{"compound": "iron cobalt silicide FeCo3Si4", "space_group": "R3", "system": "neutral iron-site vacancy (V_Fe), 32-atom supercell", "method": "HSE06", "density of states within about 0.4 eV of the Fermi energy [states/eV per atom]": 0.111, "spin polarization near the Fermi level [%]": 96.64, "largest local magnetic moment (spin contribution) [μ_B]": 1.127}
{"compound": "IrAu2Zn5", "space_group": "C2/m", "system": "neutral B interstitial, 32-atom cell", "method": "r2SCAN+SOC", "density of states within about 0.4 eV of the Fermi energy [states/eV per atom]": 0.264}
{"compound": "Sr2Ca3IrPd intermetallic", "space_group": "P-1", "method": "LDA", "density of states within about 0.4 eV of the Fermi energy [states/eV per atom]": 0.466}
{"compound": "AlNbCN", "space_group": "P3m1", "system": "neutral antisite nitrogen on the aluminum sublattice (N_Al) (next to 4 C), 36-atom supercell", "method": "HISS", "density of states within about 0.4 eV of the Fermi energy [states/eV per atom]": 0.130}
{"compound": "titanium molybdenum silicide Ti2Mo3Si4", "space_group": "P2_1/c", "method": "PBEsol", "density of states within about 0.4 eV of the Fermi energy [states/eV per atom]": 0.701, "VRH shear modulus G [GPa]": 92.50, "VRH-averaged elastic modulus E [GPa]": 240.5, "polycrystalline Poisson's ratio ν (Hill average)": 0.300, "longitudinal wave speed cL in a polycrystal [km s⁻¹]": 7.153, "transverse elastic wave velocity in the polycrystal [km s⁻¹]": 3.823}
{"compound": "niobium vanadium sulfide Nb2VS6", "space_group": "P-31m", "method": "HSE06+D3(BJ)", "density of states within about 0.4 eV of the Fermi energy [states/eV per atom]": 0.249, "spin polarization near the Fermi level [%]": -17.87, "largest local magnetic moment (spin contribution) [μ_B]": 1.768}
{"compound": "Ti5GeSi2", "space_group": "Ama2", "system": "neutral silicon self-interstitial (Si_i), 32-atom supercell", "method": "PBEsol", "density of states within about 0.4 eV of the Fermi energy [states/eV per atom]": 0.679}
{"compound": "magnesium tin mercury selenide MgSn2HgSe4", "space_group": "P2/m", "method": "HSE06", "density of states within about 0.4 eV of the Fermi energy [states/eV per atom]": 0.150}
{"compound": "InBi4Te7", "space_group": "P-3m1", "method": "N12-SX", "density of states within about 0.4 eV of the Fermi energy [states/eV per atom]": 0.190}
{"compound": "palladium cobalt germanide PdCoGe", "space_group": "P-62m", "system": "iron incorporated on the cobalt sublattice (Fe_Co), 1 out of 9", "method": "r2SCAN", "remark": "not the ground state; doubtful: the cells may differ in a second way, such as a distortion that only some of them made, so their differences needn't come from the stated change", "density of states within about 0.4 eV of the Fermi energy [states/eV per atom]": 0.425, "spin polarization near the Fermi level [%]": -39.19, "total magnetization of the cell [μ_B]": 12.47}
{"compound": "Y2RuNiGa4 intermetallic", "space_group": "Amm2", "system": "neutral hydrogen interstitial (H_i), 32-atom supercell", "method": "r2SCAN", "density of states within about 0.4 eV of the Fermi energy [states/eV per atom]": 0.534}
{"compound": "Ti2GeN", "space_group": "R-3m", "system": "gallium incorporated on the germanium sublattice (Ga_Ge), 1 out of 7", "method": "TM", "density of states within about 0.4 eV of the Fermi energy [states/eV per atom]": 0.643}
{"compound": "TaPd", "space_group": "P4/nmm", "system": "Al substituting for Pd, 1 in 16", "method": "PBEsol", "density of states within about 0.4 eV of the Fermi energy [states/eV per atom]": 0.688}
{"compound": "YPd4Zn8", "space_group": "C2/m", "method": "HSE06", "density of states within about 0.4 eV of the Fermi energy [states/eV per atom]": 0.368}
{"compound": "CaAuBi intermetallic", "space_group": "Cmc2_1", "method": "optB88-vdW", "remark": "doubtful: the average over energy may be far from the value at the Fermi level itself, and can even change the other way", "density of states within about 0.4 eV of the Fermi energy [states/eV per atom]": 0.231}
{"compound": "Ca3NiGa3 intermetallic", "space_group": "P-1", "system": "zirconium incorporated on the calcium sublattice (Zr_Ca) (next to 6 Ga and 2 Ni), 1 out of 12", "method": "LDA", "density of states within about 0.4 eV of the Fermi energy [states/eV per atom]": 0.671}